First-principles data

At the GGA-PBEsol level, DyAlO3 (dysprosium aluminum oxide) (No. 167) shows a largest spin moment on one atom of 4.832 μB. As measured, DyAlO3 (Pnma) has an ordered moment of 8.2 μB (for Dy, 1.5 K).